When Cd0.6875Mg0.3125S/Hg0.6875Zn0.3125S0.875Te0.125 on MgS0.4375Se0.5625(001) is calculated with HSE06 + SOC, the barrier height for electrons going from Cd0.6875Mg0.3125S to Hg0.6875Zn0.3125S0.875Te0.125 is -1.00 eV, the barrier height for holes going from Cd0.6875Mg0.3125S to Hg0.6875Zn0.3125S0.875Te0.125 is -0.938 eV, the theoretical Eg(Cd0.6875Mg0.3125S) is 2.70 eV and the theoretical Eg(Hg0.6875Zn0.3125S0.875Te0.125) is 0.759 eV.
When Cd0.25Zn0.75O/ZnO on ZnO(10−10) is calculated with HSE06 + SOC, the barrier height for electrons going from Cd0.25Zn0.75O to ZnO is 0.531 eV, the theoretical Eg(Cd0.25Zn0.75O) is 1.92 eV and the theoretical Eg(ZnO) is 2.47 eV.
We ran HSE06 + SOC on a Hg0.0625Zn0.1875Mg0.75S/Zn0.4375Cd0.5625S0.875Se0.125 heterostructure, coherently strained to (001)-oriented GaAs and found that its barrier height for electrons going from Hg0.0625Zn0.1875Mg0.75S to Zn0.4375Cd0.5625S0.875Se0.125 is -0.651 eV, its barrier height for holes going from Hg0.0625Zn0.1875Mg0.75S to Zn0.4375Cd0.5625S0.875Se0.125 is -0.637 eV, its theoretical Eg(Hg0.0625Zn0.1875Mg0.75S) is 3.64 eV and its theoretical Eg(Zn0.4375Cd0.5625S0.875Se0.125) is 2.35 eV.
When a Ge/Si0.375Ge0.5Sn0.125 heterostructure, coherently strained to (001)-oriented Ge is calculated with HSE06 + SOC, the barrier height for electrons going from Ge to Si0.375Ge0.5Sn0.125 is -0.0137 eV, the barrier height for holes going from Ge to Si0.375Ge0.5Sn0.125 is 0.105 eV, the theoretical Eg(Ge) is 0.716 eV and the theoretical Eg(Si0.375Ge0.5Sn0.125) is 0.807 eV.
We ran HSE06 + SOC on Al0.75Ga0.25P/GaP on Al0.0625Ga0.9375P(001) and found that its barrier height for electrons going from Al0.75Ga0.25P to GaP is 0.448 eV, its barrier height for holes going from Al0.75Ga0.25P to GaP is -0.444 eV, its theoretical Eg(Al0.75Ga0.25P) is 2.21 eV and its theoretical Eg(GaP) is 2.21 eV.
When a Ge/In0.375Ga0.625As0.875P0.125 heterostructure, coherently strained to (110)-oriented GaAs is calculated with HSE06 + SOC (remark: this method failed a lab check: barrier for electrons), the barrier height for electrons going from Ge to In0.375Ga0.625As0.875P0.125 is -0.143 eV.
In experiments on the interface of Si with Ge, the conduction band offset is 0.26 eV (in size, capacitance-voltage) and the valence band offset is 0.74 eV (in size, Ge grown on Si, not strain-free). We ran HSE06 + SOC on a Ge/Si heterostructure, coherently strained to (001)-oriented Si0.6Ge0.4 and found that its barrier height for electrons going from Ge to Si is -0.641 eV, its barrier height for holes going from Ge to Si is 0.841 eV, its theoretical Eg(Ge) is 0.660 eV and its theoretical Eg(Si) is 0.860 eV.
We ran a dielectric-dependent hybrid + SOC on a β-Al0.5In0.25Ga1.25O3/β-Al0.5In0.5GaO3 heterostructure, coherently strained to (001)-oriented β-Al0.5In0.25Ga1.25O3 and found that its barrier height for electrons going from β-Al0.5In0.25Ga1.25O3 to β-Al0.5In0.5GaO3 is -0.212 eV, its theoretical Eg(β-Al0.5In0.25Ga1.25O3) is 5.11 eV and its theoretical Eg(β-Al0.5In0.5GaO3) is 4.79 eV.
When an InGaP (50% In)/In0.375Al0.5Ga0.125As0.9375P0.0625 heterostructure, coherently strained to (001)-oriented GaAs is calculated with HSE06 + SOC, the barrier height for electrons going from In0.5Ga0.5P to In0.375Al0.5Ga0.125As0.9375P0.0625 is 0.0260 eV, the barrier height for holes going from In0.5Ga0.5P to In0.375Al0.5Ga0.125As0.9375P0.0625 is -0.325 eV, the theoretical Eg(In0.5Ga0.5P) is 1.94 eV and the theoretical Eg(In0.375Al0.5Ga0.125As0.9375P0.0625) is 1.64 eV.
We ran a dielectric-dependent hybrid + SOC on a β-Ga2O3/β-AlIn0.5Ga0.5O3 heterostructure, coherently strained to (−201)-oriented β-In0.25Ga1.75O3 and found that its barrier height for electrons going from β-Ga2O3 to β-AlIn0.5Ga0.5O3 is 0.440 eV, its theoretical Eg(β-Ga2O3) is 4.80 eV and its theoretical Eg(β-AlIn0.5Ga0.5O3) is 5.12 eV.
We ran HSE06 + SOC on an AlGaSb (12.5% Al)/Al0.9375Ga0.0625As0.0625Sb0.9375 heterostructure, coherently strained to (001)-oriented Al0.125Ga0.875Sb and found that its barrier height for electrons going from Al0.125Ga0.875Sb to Al0.9375Ga0.0625As0.0625Sb0.9375 is 0.373 eV, its barrier height for holes going from Al0.125Ga0.875Sb to Al0.9375Ga0.0625As0.0625Sb0.9375 is 0.401 eV, its theoretical Eg(Al0.125Ga0.875Sb) is 0.711 eV and its theoretical Eg(Al0.9375Ga0.0625As0.0625Sb0.9375) is 1.48 eV.
When a GaAsSb (68.75% Sb)/AlAsSb (56.25% Sb) heterostructure, coherently strained to (110)-oriented InP is calculated with HSE06 + SOC, the barrier height for electrons going from GaAs0.3125Sb0.6875 to AlAs0.4375Sb0.5625 is 0.129 eV, the barrier height for holes going from GaAs0.3125Sb0.6875 to AlAs0.4375Sb0.5625 is 0.577 eV, the theoretical Eg(GaAs0.3125Sb0.6875) is 0.693 eV and the theoretical Eg(AlAs0.4375Sb0.5625) is 1.40 eV.
When Al0.1875Ga0.8125As/Al0.8125Ga0.1875As on GaAs(001) is calculated with HSE06 + SOC, the barrier height for electrons going from Al0.1875Ga0.8125As to Al0.8125Ga0.1875As is 0.0670 eV, the barrier height for holes going from Al0.1875Ga0.8125As to Al0.8125Ga0.1875As is 0.366 eV, the theoretical Eg(Al0.1875Ga0.8125As) is 1.53 eV and the theoretical Eg(Al0.8125Ga0.1875As) is 1.97 eV.
In experiments on the interface of Si with Ge, the conduction band offset is 0.16 eV (in size, electron affinity difference from n-n heterojunction barriers, thermal activation energy) and the valence band offset is 0.74 eV (Ge's edge is the higher, (100) face, pseudomorphic, strained Ge on Si substrate; derived using calculated deformation potentials, core-level photoemission). We ran HSE06 + SOC on a Si/Ge heterostructure, coherently strained to (001)-oriented Si0.5Ge0.5 and found that its barrier height for electrons going from Si to Ge is 0.674 eV, its barrier height for holes going from Si to Ge is -0.785 eV, its theoretical Eg(Si) is 0.793 eV and its theoretical Eg(Ge) is 0.681 eV.
We ran HSE06 + SOC on a CdSe/HgMgSe (18.75% Hg) heterostructure, coherently strained to (001)-oriented Zn0.125Cd0.875Se and found that its barrier height for electrons going from CdSe to Hg0.1875Mg0.8125Se is 0.610 eV, its barrier height for holes going from CdSe to Hg0.1875Mg0.8125Se is 0.419 eV, its theoretical Eg(CdSe) is 1.37 eV and its theoretical Eg(Hg0.1875Mg0.8125Se) is 2.40 eV.
When Si0.28125Ge0.71875/Si0.15625Ge0.84375 on Si0.25Ge0.75(110) is calculated with HSE06 + SOC, the barrier height for electrons going from Si0.28125Ge0.71875 to Si0.15625Ge0.84375 is 0.0599 eV, the barrier height for holes going from Si0.28125Ge0.71875 to Si0.15625Ge0.84375 is -0.122 eV, the theoretical Eg(Si0.28125Ge0.71875) is 0.948 eV and the theoretical Eg(Si0.15625Ge0.84375) is 0.885 eV.
We ran HSE06 + SOC on In0.625Al0.0625Ga0.3125As0.625P0.375/InAs0.375P0.625 on InP(110) and found that its barrier height for electrons going from In0.625Al0.0625Ga0.3125As0.625P0.375 to InAs0.375P0.625 is 0.0397 eV, its barrier height for holes going from In0.625Al0.0625Ga0.3125As0.625P0.375 to InAs0.375P0.625 is 0.00860 eV, its theoretical Eg(In0.625Al0.0625Ga0.3125As0.625P0.375) is 0.929 eV and its theoretical Eg(InAs0.375P0.625) is 0.977 eV.
We ran HSE06 + SOC on GaAs/In0.375Ga0.625As0.25P0.75 on GaAs(001) and found that its barrier height for electrons going from GaAs to In0.375Ga0.625As0.25P0.75 is 0.0890 eV, its barrier height for holes going from GaAs to In0.375Ga0.625As0.25P0.75 is 0.304 eV, its theoretical Eg(GaAs) is 1.30 eV and its theoretical Eg(In0.375Ga0.625As0.25P0.75) is 1.70 eV.
When an AlP/AlAsP (68.75% P) heterostructure, coherently strained to (110)-oriented AlP is calculated with HSE06 + SOC, the barrier height for electrons going from AlP to AlAs0.3125P0.6875 is 0.0117 eV, the barrier height for holes going from AlP to AlAs0.3125P0.6875 is -0.304 eV, the theoretical Eg(AlP) is 2.25 eV and the theoretical Eg(AlAs0.3125P0.6875) is 1.96 eV.
We ran HSE06 + SOC on an InGaSb (31.25% In)/In0.125Al0.875As0.0625Sb0.9375 heterostructure, coherently strained to (001)-oriented In0.25Ga0.75Sb and found that its barrier height for electrons going from In0.3125Ga0.6875Sb to In0.125Al0.875As0.0625Sb0.9375 is 0.685 eV, its barrier height for holes going from In0.3125Ga0.6875Sb to In0.125Al0.875As0.0625Sb0.9375 is 0.426 eV, its theoretical Eg(In0.3125Ga0.6875Sb) is 0.297 eV and its theoretical Eg(In0.125Al0.875As0.0625Sb0.9375) is 1.41 eV.
We ran a dielectric-dependent hybrid + SOC on a LaScO3/La0.5Bi0.5ScO3 heterostructure, coherently strained to (001)-oriented LaScO3 (remark: this method failed a lab check: barrier for electrons) and found that its barrier height for electrons going from LaScO3 to La0.5Bi0.5ScO3 is -1.57 eV.
We ran HSE06 + SOC on an AlAs/In0.1875Al0.8125As0.625Sb0.375 heterostructure, coherently strained to (001)-oriented AlAs0.8125Sb0.1875 and found that its barrier height for electrons going from AlAs to In0.1875Al0.8125As0.625Sb0.375 is 0.184 eV, its barrier height for holes going from AlAs to In0.1875Al0.8125As0.625Sb0.375 is -0.735 eV, its theoretical Eg(AlAs) is 1.84 eV and its theoretical Eg(In0.1875Al0.8125As0.625Sb0.375) is 1.29 eV.
When In0.0625Al0.25Ga0.6875As/GaAs0.8125P0.1875 on GaAs(001) is calculated with HSE06 + SOC, the barrier height for electrons going from In0.0625Al0.25Ga0.6875As to GaAs0.8125P0.1875 is -0.0374 eV, the barrier height for holes going from In0.0625Al0.25Ga0.6875As to GaAs0.8125P0.1875 is -0.0508 eV, the theoretical Eg(In0.0625Al0.25Ga0.6875As) is 1.55 eV and the theoretical Eg(GaAs0.8125P0.1875) is 1.46 eV.
When an AlAsP (62.5% P)/InAlP (12.5% In) heterostructure, coherently strained to (001)-oriented GaAs is calculated with HSE06 + SOC, the barrier height for electrons going from AlAs0.375P0.625 to In0.125Al0.875P is -0.0416 eV, the barrier height for holes going from AlAs0.375P0.625 to In0.125Al0.875P is 0.0952 eV, the theoretical Eg(AlAs0.375P0.625) is 1.90 eV and the theoretical Eg(In0.125Al0.875P) is 1.95 eV.
We ran HSE06 + SOC on a ZnCdS (37.5% Zn)/Hg0.1875Zn0.8125S0.5625Se0.4375 heterostructure, coherently strained to (001)-oriented GaAs and found that its barrier height for electrons going from Zn0.375Cd0.625S to Hg0.1875Zn0.8125S0.5625Se0.4375 is 0.0983 eV, its barrier height for holes going from Zn0.375Cd0.625S to Hg0.1875Zn0.8125S0.5625Se0.4375 is -0.487 eV, its theoretical Eg(Zn0.375Cd0.625S) is 2.43 eV and its theoretical Eg(Hg0.1875Zn0.8125S0.5625Se0.4375) is 2.04 eV.
We ran HSE06 + SOC on a GeSn (12.5% Sn)/GeSn (9.375% Sn) heterostructure, coherently strained to (001)-oriented Si0.5Ge0.5 and found that its barrier height for electrons going from Ge0.875Sn0.125 to Ge0.90625Sn0.09375 is 0.0374 eV, its barrier height for holes going from Ge0.875Sn0.125 to Ge0.90625Sn0.09375 is 0.0539 eV and its theoretical Eg(Ge0.90625Sn0.09375) is 0.385 eV.
We ran a dielectric-dependent hybrid + SOC on a K0.5Na0.5TaO3/LaGaO3 heterostructure, coherently strained to (001)-oriented SrTiO3 (remark: this method failed a lab check: barrier for electrons) and found that its barrier height for electrons going from K0.5Na0.5TaO3 to LaGaO3 is 1.88 eV.
We ran HSE06 + SOC on a SiGe (96.875% Ge)/SiGe (87.5% Ge) heterostructure, coherently strained to (110)-oriented Si and found that its barrier height for electrons going from Si0.03125Ge0.96875 to Si0.125Ge0.875 is -0.0112 eV and its theoretical Eg(Si0.125Ge0.875) is 0.328 eV.
We ran HSE06 + SOC on a GaSb/ZnCdTe (93.75% Zn) heterostructure, coherently strained to (110)-oriented GaSb (remark: this method failed a lab check: barrier for electrons) and found that its barrier height for electrons going from GaSb to Zn0.9375Cd0.0625Te is 0.543 eV.
When a La0.5Bi0.5YO3/BaZrO3 heterostructure, coherently strained to (001)-oriented BaZrO3 is calculated with a dielectric-dependent hybrid + SOC (remark: this method failed a lab check: barrier for electrons), the barrier height for electrons going from La0.5Bi0.5YO3 to BaZrO3 is 0.215 eV.
We ran HSE06 + SOC on a HgCdTe (25% Hg)/CdSeTe (81.25% Te) heterostructure, coherently strained to (001)-oriented Cd0.625Mg0.375Te and found that its barrier height for electrons going from Hg0.25Cd0.75Te to CdSe0.1875Te0.8125 is 0.151 eV, its barrier height for holes going from Hg0.25Cd0.75Te to CdSe0.1875Te0.8125 is 0.196 eV, its theoretical Eg(Hg0.25Cd0.75Te) is 0.801 eV and its theoretical Eg(CdSe0.1875Te0.8125) is 1.15 eV.
We ran HSE06 + SOC on a ZnCdSe (37.5% Zn)/CdMgS (6.25% Cd) heterostructure, coherently strained to (001)-oriented Zn0.625Cd0.375Se and found that its barrier height for electrons going from Zn0.375Cd0.625Se to Cd0.0625Mg0.9375S is 1.15 eV, its barrier height for holes going from Zn0.375Cd0.625Se to Cd0.0625Mg0.9375S is 1.36 eV, its theoretical Eg(Zn0.375Cd0.625Se) is 1.60 eV and its theoretical Eg(Cd0.0625Mg0.9375S) is 4.10 eV.